Computed values

Task: estimate the PBEsol on HSE06 geometries result for Lu on Hf's site next to Ti on Hf's site in monoclinic HfO2 (P21/c) (charge +2, spin 3/2, about C1 symmetry, nucleus: Ti with 7 O at 1.83 to 2.21 Å, part of the defect, 2.12 Å from the atom with the most spin).
Answer: net spin on the atom (in its Voronoi cell) -0.045 electrons

Task: estimate the r2SCAN on HSE06 geometries result for a nearest-neighbor Pt_Si–Li_i pair in Si (charge -1, spin 1, about Cs symmetry, nucleus: Si with 1 Pt at 2.35 Å, 3 Si at 2.35 to 2.40 Å and 1 Li at 2.69 Å, 2.35 Å from the atom with the most spin, mean of 2 alike) (remark: the ground state is unsure; sensitive to the k-mesh).
Answer: net spin on the atom (in its Voronoi cell) 0.198 electrons

Q: What does r2SCAN on HSE06 geometries give for Sc on Si's site next to a vacancy of C in 4H-SiC (P63mc) (4H polytype, charge 0, spin 1/2, on the hexagonal site of C and the quasi-cubic site of Si, about Cs symmetry, nucleus: Si with 3 C at 1.85 to 1.90 Å, 3.23 Å from the atom with the most spin, mean of 2 alike)?
A: The net spin on the atom (in its Voronoi cell) is 0.078 electrons.

Q: What does PBEsol on HSE06 geometries give for a nearest-neighbor F_O–P_Si pair in hafnon (HfSiO4) (charge +1, spin 1/2, about Cs symmetry, nucleus: Hf with 7 O at 2.09 to 2.26 Å and 1 F at 2.22 Å, 3.52 Å from the atom with the most spin) (remark: this charge is never the stable one)?
A: The net spin on the atom (in its Voronoi cell) is 0.014 electrons.